Relaxed structures from a DFT study of B on Ga's site at the Ga core of the 90° Shockley partial in GaAs (F-43m)

They can include metastable forms and reference structures, such as a clean host or a free molecule. Learned potentials proposed many of the starting structures, and made any amorphous part.

The defect in the dipole's cell (As288BGa287), relaxed in r2SCAN:
576
Lattice="19.6274 -19.6999 0.0151 21.968 19.6999 -0.0305 0 0 16.0337" pbc="T T T"
As 20.436 -16.824 0.01
Ga 22.731 -16 0.011
As 15.679 -13.523 0.009
As 22.627 -13.542 0.008
Ga 18.002 -12.704 0.011
As 10.978 -10.249 0.019
As 17.967 -10.244 0.007
Ga 20.288 -9.433 0.006
As 20.318 -6.974 0.005
As 27.199 -6.998 0
Ga 22.637 -6.156 0.002
Ga 29.502 -6.207 0.019
Ga 8.65 -6.061 0.008
As 22.755 -3.694 0
As 29.559 -3.748 0.012
Ga 3.833 -2.868 0.01
Ga 18.17 -2.863 -0.001
Ga 25.076 -2.867 -0.007
As 18.532 -0.421 -0.002
Ga 1.111 0.417 0.022
As 35.447 2.83 0.003
As 21.144 2.874 -0.004
As 14.364 3.015 -0.005
Ga 23.475 3.713 -0.007
Ga 37.758 3.718 -0.013
Ga 16.647 3.756 0.002
As 30.602 6.108 0.029
As 16.713 6.189 0.007
As 23.589 6.17 -0.003
Ga 19.006 6.994 -0.002
Ga 25.92 6.99 0.001
Ga 32.939 6.963 -0.002
As 12.133 9.403 -0.012
As 19.026 9.44 0.002
As 25.964 9.456 -0.003
Ga 14.428 10.2 0.026
Ga 21.323 10.268 -0.007
Ga 28.293 10.294 0.007
As 21.285 12.723 -0.011
As 28.287 12.77 -0.011
Ga 16.687 13.463 -0.01
Ga 23.589 13.547 -0.014
As 23.49 16.002 -0.024
Ga 18.853 16.8 -0.021
As 3.454 -0.42 0.081
Ga 7.995 0.31 0.064
Ga 30.587 3.622 0.084
As 14.403 12.641 0.068
Ga 31.869 -3.018 0.215
Ga 13.896 0.643 0.267
As 32.428 -0.627 0.723
Ga 11.661 0.541 1.3
As 12.05 -3.465 1.636
As 34.723 -0.616 1.741
Ga 12.13 -5.977 1.891
Ga 14.584 -2.78 1.921
As 28.789 -0.477 1.948
Ga 24.324 0.425 1.932
As 10.965 2.878 1.889
Ga 8.708 6.998 1.947
As 16.984 -16.811 2.011
Ga 19.291 -15.982 2.015
As 19.171 -13.529 2.012
As 26.054 -13.528 1.985
Ga 14.471 -12.733 2.015
Ga 21.479 -12.715 2.01
As 21.439 -10.26 2.007
As 28.307 -10.269 1.99
As 14.462 -10.248 2.005
Ga 30.615 -9.515 2.002
Ga 9.816 -9.387 2.027
Ga 16.798 -9.423 2.012
Ga 23.743 -9.44 2.007
As 30.604 -7.086 2.008
As 16.829 -6.955 2.016
As 23.766 -6.986 2.005
As 9.821 -6.898 2.012
Ga 26.071 -6.181 2.001
Ga 19.168 -6.15 2.01
As 5.088 -3.659 2
As 19.289 -3.689 2.013
As 26.161 -3.722 1.998
Ga 35.105 -3.036 2.007
Ga 21.631 -2.859 2
Ga 28.465 -2.936 2.013
Ga 7.435 -2.784 2.027
As 21.969 -0.411 1.983
Ga 17.5 0.414 2.027
Ga 39.274 0.435 1.971
As 4.248 2.867 1.998
As 17.719 2.871 2.005
As 24.637 2.873 1.987
Ga 34.157 3.578 2.008
Ga 6.513 3.725 1.951
Ga 20.022 3.701 2.004
Ga 27.009 3.672 1.996
Ga 13.199 3.801 1.973
As 27.089 6.142 1.999
As 34.102 6.079 1.993
As 13.264 6.224 2.005
As 20.131 6.157 2.002
Ga 29.436 6.949 2.038
Ga 15.569 6.976 2.012
Ga 22.439 6.992 2.001
As 15.579 9.414 2.026
As 29.463 9.437 2.012
As 22.478 9.451 1.999
Ga 17.869 10.238 2.008
Ga 24.794 10.28 1.998
As 17.832 12.687 2.006
As 24.774 12.741 1.991
Ga 20.118 13.524 1.994
Ga 27.095 13.581 1.992
As 20.012 15.979 1.982
Ga 22.295 16.817 1.976
As 21.961 19.274 1.985
Ga 32.889 -6.306 2.115
As 15.207 -0.39 2.053
Ga 4.666 0.42 2.059
As 31.709 2.773 2.137
As 32.853 -3.874 2.239
As 7.057 -0.345 2.208
Ga 31.033 0.397 2.453
As 11.77 -0.367 3.643
Ga 11.163 -2.747 3.844
As 13.294 -6.848 3.944
As 38.078 -0.427 3.914
Ga 27.644 0.405 3.902
Ga 35.694 0.418 3.879
Ga 9.864 3.78 3.919
As 9.851 6.216 3.942
As 20.445 -16.822 4.017
Ga 22.74 -15.997 4.02
As 15.676 -13.534 4.014
As 22.621 -13.546 4.015
Ga 18.001 -12.711 4.014
Ga 24.916 -12.735 4.004
As 10.981 -10.255 4.023
As 17.968 -10.252 4.012
As 24.867 -10.285 4.007
Ga 27.161 -9.487 3.999
Ga 20.289 -9.439 4.011
Ga 13.292 -9.35 3.986
As 27.156 -7.051 4.007
As 20.32 -6.981 4.009
Ga 29.465 -6.339 4.012
Ga 22.635 -6.158 4.007
Ga 15.657 -6.087 4.008
Ga 8.673 -6.004 4.025
As 29.456 -3.922 4.002
As 36.239 -3.767 4.03
As 22.75 -3.701 4.002
As 15.715 -3.621 3.987
As 8.698 -3.498 4.034
Ga 3.822 -2.874 3.998
Ga 25.067 -2.88 3.999
Ga 18.119 -2.843 3.999
As 3.458 -0.421 4.013
As 25.345 -0.425 3.973
Ga 1.136 0.422 3.991
Ga 14.066 0.399 4.049
Ga 20.868 0.42 4.021
As 28.149 2.829 4.024
As 14.288 2.871 3.96
As 21.155 2.872 4.003
As 35.418 2.861 3.995
As 7.577 2.988 3.995
Ga 16.582 3.685 4.003
Ga 23.486 3.703 3.995
Ga 37.756 3.707 3.977
As 16.683 6.139 4.013
As 23.597 6.165 4
Ga 12.136 7.012 4.005
Ga 18.982 6.963 4.005
Ga 25.926 6.99 4.001
Ga 32.942 6.952 4.006
As 12.129 9.439 4.011
As 19.014 9.416 4.006
As 25.971 9.46 3.999
Ga 14.438 10.191 4.038
Ga 21.312 10.254 4.003
Ga 28.301 10.304 4.008
As 21.278 12.71 3.997
As 28.306 12.787 3.996
Ga 16.688 13.481 4.018
Ga 23.581 13.537 3.991
As 23.482 15.992 3.975
Ga 18.855 16.82 3.978
As 18.517 -0.404 4.072
Ga 30.57 3.615 4.131
As 30.597 6.102 4.07
As 14.422 12.621 4.078
Ga 31.666 -3.046 4.243
Ga 8.083 0.602 4.297
As 31.151 -0.641 4.772
Ga 10.319 0.594 5.333
As 28.847 -0.625 5.762
As 34.778 -0.478 5.927
Ga 39.255 0.425 5.927
As 10.947 2.918 5.909
As 16.962 -16.818 6.016
Ga 19.277 -15.992 6.02
As 19.161 -13.536 6.023
As 26.047 -13.51 6.028
Ga 14.505 -12.682 6.013
Ga 21.472 -12.723 6.022
As 21.429 -10.266 6.02
As 28.311 -10.27 6.003
As 14.474 -10.21 5.993
Ga 23.734 -9.451 6.011
Ga 30.61 -9.489 6.031
Ga 9.816 -9.39 6.027
Ga 16.809 -9.409 6.01
As 30.602 -7.058 6.039
As 23.75 -6.999 6.014
As 9.827 -6.901 6.025
As 16.837 -6.948 5.999
Ga 26.056 -6.211 6.013
Ga 19.173 -6.146 6.008
Ga 12.17 -6.041 5.997
As 26.119 -3.763 6.013
As 5.001 -3.701 6.011
As 19.286 -3.691 5.997
As 12.212 -3.558 5.965
Ga 28.419 -3.03 5.987
Ga 21.63 -2.866 6.004
Ga 35.081 -2.944 6.018
Ga 7.303 -2.812 6.012
Ga 14.622 -2.78 6.045
As 21.982 -0.419 6.016
Ga 24.301 0.436 5.997
As 4.237 2.875 6.015
As 17.696 2.865 6.012
As 24.619 2.881 6.008
Ga 13.235 3.712 5.973
Ga 20.013 3.687 6.004
Ga 26.975 3.699 6.001
Ga 34.237 3.695 6.037
Ga 6.502 3.75 6.023
As 20.124 6.147 6.009
As 13.259 6.161 5.992
As 27.077 6.16 6.012
As 34.155 6.159 6.009
Ga 8.714 6.989 5.964
Ga 15.556 6.958 6.018
Ga 22.434 6.976 6.004
Ga 29.42 6.974 6.047
As 15.576 9.4 6.038
As 22.469 9.435 6.005
As 29.456 9.451 6.02
Ga 17.87 10.221 6.011
Ga 24.784 10.258 6.003
As 17.842 12.668 6.009
As 24.752 12.717 5.996
Ga 20.12 13.531 5.999
Ga 27.067 13.545 5.994
As 20.016 15.99 5.984
Ga 22.302 16.828 5.98
As 21.983 19.288 5.963
Ga 32.898 -6.293 6.093
As 6.755 -0.403 6.099
Ga 4.476 0.412 6.056
Ga 17.324 0.42 6.072
As 32.868 -3.858 6.173
As 14.933 -0.333 6.198
As 31.91 2.827 6.151
Ga 32.55 0.443 6.458
As 10.201 -0.392 7.638
Ga 10.812 -2.778 7.906
As 25.5 -0.425 7.939
Ga 27.894 0.416 7.898
Ga 35.933 0.394 7.882
Ga 9.878 3.764 7.93
As 20.434 -16.823 8.028
Ga 22.728 -15.998 8.03
As 15.675 -13.513 8.026
As 22.626 -13.541 8.027
Ga 18.001 -12.699 8.028
Ga 24.912 -12.689 8.022
As 10.98 -10.248 8.035
As 17.961 -10.237 8.024
As 24.88 -10.244 8.02
Ga 27.186 -9.452 8.01
Ga 13.31 -9.402 8.012
Ga 20.284 -9.428 8.023
As 20.31 -6.968 8.022
As 27.2 -7.001 8.019
As 13.346 -6.931 7.986
Ga 22.631 -6.155 8.02
Ga 29.502 -6.207 8.036
Ga 8.593 -6.118 8.028
Ga 15.695 -6.131 8.015
As 36.235 -3.793 8.004
As 8.502 -3.663 8.025
As 15.81 -3.677 8.01
As 22.742 -3.693 8.018
As 29.559 -3.747 8.029
Ga 3.809 -2.865 8.027
Ga 18.172 -2.866 8.017
Ga 25.068 -2.867 8.01
As 18.532 -0.424 8.017
As 38.231 -0.433 7.965
Ga 1.111 0.417 8.039
Ga 20.851 0.421 8
As 35.448 2.831 8.019
As 7.635 2.872 8.002
As 21.141 2.87 8.013
As 28.184 2.856 7.982
As 14.364 2.999 8.009
Ga 23.471 3.707 8.01
Ga 37.758 3.724 8.004
Ga 16.644 3.751 8.017
As 30.602 6.106 8.046
As 9.845 6.197 7.966
As 16.713 6.186 8.023
As 23.582 6.162 8.014
Ga 12.142 6.976 7.994
Ga 19.005 6.991 8.015
Ga 25.911 6.976 8.018
Ga 32.938 6.963 8.014
As 12.135 9.407 8.005
As 19.024 9.438 8.019
As 25.946 9.437 8.013
Ga 14.431 10.203 8.043
Ga 21.321 10.266 8.01
Ga 28.271 10.261 8.024
As 21.282 12.721 8.006
As 28.245 12.724 8.007
Ga 16.69 13.465 8.007
Ga 23.584 13.544 8.002
As 23.474 15.999 7.992
Ga 18.859 16.801 7.995
As 3.452 -0.415 8.096
Ga 7.914 0.393 8.079
Ga 30.586 3.621 8.101
As 14.406 12.643 8.085
Ga 31.87 -3.018 8.232
Ga 13.893 0.617 8.284
As 32.429 -0.627 8.74
Ga 11.649 0.604 9.313
As 34.724 -0.615 9.757
As 12.224 -3.563 9.899
As 10.978 2.921 9.915
As 16.984 -16.809 10.027
Ga 19.291 -15.981 10.034
As 19.17 -13.527 10.029
As 26.052 -13.52 10.012
Ga 14.469 -12.724 10.036
Ga 21.479 -12.714 10.028
As 21.437 -10.258 10.024
As 28.31 -10.276 10.012
As 14.456 -10.237 10.034
Ga 30.616 -9.516 10.02
Ga 9.815 -9.387 10.042
Ga 16.794 -9.419 10.034
Ga 23.741 -9.439 10.026
As 30.605 -7.087 10.026
As 23.763 -6.985 10.022
As 9.827 -6.898 10.026
As 16.823 -6.949 10.043
Ga 26.069 -6.181 10.018
Ga 19.163 -6.146 10.032
Ga 12.173 -6.041 9.961
As 5.024 -3.673 10.037
As 19.273 -3.685 10.045
As 26.158 -3.722 10.014
Ga 35.108 -3.035 10.024
Ga 21.62 -2.859 10.023
Ga 28.463 -2.936 10.029
Ga 14.665 -2.808 10.002
As 28.788 -0.477 9.965
As 21.966 -0.412 10.002
Ga 17.499 0.412 10.047
Ga 24.322 0.424 9.95
Ga 39.277 0.436 9.989
As 4.244 2.868 10.019
As 17.717 2.869 10.022
As 24.635 2.871 10.004
Ga 34.157 3.579 10.024
Ga 6.504 3.737 9.986
Ga 20.019 3.699 10.021
Ga 27.008 3.67 10.014
Ga 13.216 3.817 9.986
As 27.088 6.139 10.016
As 34.102 6.08 10.01
As 13.273 6.236 10.02
As 20.129 6.154 10.02
Ga 8.713 6.988 9.975
Ga 15.576 6.983 10.027
Ga 22.435 6.988 10.019
As 15.583 9.419 10.043
As 22.472 9.446 10.017
As 29.462 9.432 10.028
Ga 17.872 10.241 10.025
Ga 24.786 10.272 10.016
As 17.834 12.689 10.024
As 24.761 12.732 10.01
Ga 20.12 13.525 10.013
Ga 27.079 13.567 10.014
As 20.014 15.98 10.002
Ga 22.297 16.819 10.001
As 21.965 19.276 10.005
Ga 32.889 -6.306 10.132
Ga 7.34 -2.795 10.064
As 15.211 -0.4 10.076
Ga 4.657 0.42 10.085
Ga 29.435 6.945 10.056
As 7.04 -0.345 10.225
As 31.709 2.773 10.154
As 32.855 -3.874 10.255
Ga 31.033 0.397 10.47
As 11.766 -0.373 11.638
As 38.078 -0.427 11.93
Ga 27.644 0.405 11.92
Ga 35.694 0.418 11.896
As 20.446 -16.823 12.036
Ga 22.74 -15.998 12.042
As 15.675 -13.534 12.031
As 22.622 -13.547 12.033
Ga 18 -12.712 12.032
Ga 24.917 -12.736 12.031
As 10.98 -10.257 12.04
As 17.967 -10.252 12.03
As 24.867 -10.286 12.027
Ga 27.162 -9.488 12.017
Ga 13.292 -9.352 12.035
Ga 20.288 -9.439 12.029
As 27.156 -7.053 12.022
As 20.32 -6.981 12.027
As 13.294 -6.85 12.028
Ga 29.465 -6.339 12.029
Ga 22.635 -6.157 12.025
Ga 15.657 -6.089 12.046
Ga 8.671 -6.006 12.035
As 29.456 -3.923 12.017
As 36.239 -3.768 12.048
As 22.749 -3.7 12.02
As 8.692 -3.501 12.024
Ga 3.816 -2.876 12.046
Ga 25.066 -2.879 12.015
Ga 11.162 -2.745 11.98
As 3.459 -0.423 12.043
As 25.345 -0.425 11.99
Ga 1.137 0.421 12.016
Ga 20.867 0.42 12.041
As 28.149 2.829 12.041
As 14.287 2.869 11.975
As 21.154 2.871 12.021
As 35.418 2.861 12.012
As 7.589 2.966 12.014
Ga 16.581 3.684 12.02
Ga 23.485 3.703 12.012
Ga 37.756 3.707 11.994
Ga 9.878 3.752 11.964
As 16.683 6.139 12.029
As 9.857 6.194 11.971
As 23.596 6.165 12.017
Ga 32.942 6.95 12.023
Ga 12.137 7.007 12.023
Ga 18.982 6.962 12.023
Ga 25.926 6.989 12.017
As 12.128 9.436 12.028
As 19.014 9.415 12.024
As 25.97 9.459 12.016
Ga 21.311 10.253 12.022
Ga 28.3 10.302 12.023
As 21.277 12.709 12.017
As 28.305 12.785 12.011
Ga 16.688 13.481 12.036
Ga 23.579 13.536 12.014
As 23.478 15.991 12.009
Ga 18.855 16.82 11.997
As 15.709 -3.623 12.085
Ga 18.115 -2.843 12.052
As 18.515 -0.404 12.095
Ga 14.056 0.397 12.062
Ga 30.57 3.615 12.148
As 30.597 6.102 12.089
Ga 14.437 10.189 12.056
As 14.422 12.62 12.096
Ga 31.666 -3.047 12.259
Ga 8.089 0.577 12.324
As 31.152 -0.641 12.787
Ga 10.329 0.502 13.382
As 28.848 -0.625 13.779
As 34.777 -0.479 13.943
Ga 39.253 0.423 13.945
As 16.962 -16.82 14.032
Ga 19.276 -15.994 14.037
As 19.162 -13.538 14.039
As 26.053 -13.529 14.048
Ga 14.507 -12.691 14.035
Ga 21.472 -12.724 14.038
As 21.43 -10.268 14.035
As 28.31 -10.274 14.02
As 14.479 -10.221 14.023
Ga 23.734 -9.45 14.028
Ga 30.609 -9.492 14.048
Ga 9.815 -9.396 14.042
Ga 16.813 -9.414 14.032
As 16.843 -6.955 14.026
As 23.752 -6.999 14.03
As 9.82 -6.91 14.036
Ga 26.057 -6.21 14.028
Ga 19.178 -6.15 14.03
As 26.122 -3.762 14.027
As 5.054 -3.694 14.044
As 19.299 -3.694 14.027
Ga 28.421 -3.03 14.002
Ga 21.64 -2.865 14.026
Ga 35.078 -2.945 14.034
Ga 7.382 -2.811 14.041
As 21.985 -0.418 14.034
Ga 24.303 0.437 14.014
As 10.948 2.85 13.955
As 4.246 2.872 14.034
As 17.695 2.867 14.03
As 24.62 2.883 14.025
Ga 6.522 3.724 14.048
Ga 13.226 3.696 13.991
Ga 20.013 3.689 14.022
Ga 26.976 3.7 14.018
As 13.254 6.149 14.009
As 20.125 6.149 14.027
As 27.078 6.162 14.029
As 34.155 6.157 14.026
Ga 8.715 6.984 13.982
Ga 15.551 6.951 14.035
Ga 22.436 6.979 14.021
As 22.474 9.438 14.023
As 29.456 9.453 14.036
Ga 17.867 10.218 14.028
Ga 24.79 10.263 14.021
As 17.84 12.666 14.027
As 24.761 12.722 14.015
Ga 20.118 13.53 14.018
Ga 27.079 13.554 14.014
As 20.012 15.989 14.005
Ga 22.298 16.827 14.006
As 21.979 19.286 13.983
As 30.602 -7.06 14.056
Ga 32.897 -6.295 14.109
Ga 12.128 -5.99 14.062
Ga 14.535 -2.756 14.127
As 6.769 -0.419 14.129
Ga 4.486 0.41 14.084
Ga 17.319 0.422 14.09
Ga 34.236 3.694 14.054
Ga 29.42 6.976 14.065
As 15.573 9.395 14.056
As 32.866 -3.859 14.189
As 12.033 -3.474 14.216
As 14.919 -0.317 14.22
As 31.909 2.826 14.168
Ga 32.55 0.443 14.475
As 10.299 -0.654 15.677
B 10.769 -2.781 15.893
Ga 27.897 0.417 15.915
Ga 35.93 0.393 15.899
Ga 9.881 3.755 15.949
Ga 24.913 -12.692 16.034
As 24.88 -10.246 16.034
Ga 13.307 -9.401 16.03
Ga 27.184 -9.448 16.023
As 13.339 -6.926 16.004
Ga 15.688 -6.13 16.032
As 36.23 -3.794 16.021
As 15.802 -3.674 16.025
As 8.763 -3.578 16.021
As 25.504 -0.424 15.955
As 38.227 -0.434 15.982
Ga 20.853 0.424 16.017
As 7.661 2.818 16.018
As 28.185 2.857 15.999
As 9.846 6.189 15.982
Ga 12.141 6.97 16.011
